Simulation summary

Q: What does r²SCAN give for Ga1 In1 O3 (space group R3̄)?
A: The mean static permittivity is 12.9, the mean polar phonon is 73 meV and the mean phonon is 44 meV.

Task: estimate the r²SCAN result for ordered Cd₀.₇₅Zn₀.₂₅Se (space group P4̄3m).
Answer: mean static permittivity 9.8, mean polar phonon 26 meV and mean phonon 16 meV